Computed values

Sn substituting for W at the (211) twin boundary in C11b WSi2 (substituting for W 1.2 Å from the boundary plane, one solute atom per 0.85 nm²) was studied in DFT (r2SCAN) (remark: not checked against measurements), where its segregation energy from substitutional solution in the WSi₂ bulk (negative when the solute is bound) equals -2.44 eV.